Simulation summary

An O atom (bonded to 2 Ga and 1 Zn; 3.05 Å from the defect) at interstitial H (charge -1; as a hydroxyl; nearest metals Zn at 2.5 Å, Zn at 2.5 Å, In at 2.6 Å, Ga at 2.7 Å and Ga at 2.9 Å) in a-InGaZnO₄ at a low density of 5.53 g/cm³ was studied in HSE06 on r2SCAN geometries (remark: such values missed their lab check; a learned potential made the glass; metals trap two of the electrons, and in HSE06 such forms are almost never as stable as charge +1), where its quadrupole coupling C_Q of ¹⁷O equals 6.05 MHz.